{"formula": "In3GaAl4P6As2", "sg": "Pm", "xc": "PBE+D3", "remark": "doubtful", "electron effective mass m* [mₑ]": 0.14}
{"formula": "(010)-oriented GaAl3PAs3 surface", "sg": "Cm", "case": "film 10.0 angstroms in thickness", "xc": "SCAN", "computed smallest direct gap [eV]": 1.451}